[r2SCAN+rVV10] Y8Pt3AsTe4 in R-3m: average interband dielectric loss factor ε″ over the 800–2500 nm band = 17
[r²SCAN] LaNiRhGe2 in P4/nmm: average interband dielectric loss factor ε″ over the 800–2500 nm band = 37
[r²SCAN] Sr8In in I4/mmm: average interband dielectric loss factor ε″ over the 800–2500 nm band = 30
[r²SCAN] ScAgAu4 in C2/m: average interband dielectric loss factor ε″ over the 800–2500 nm band = 32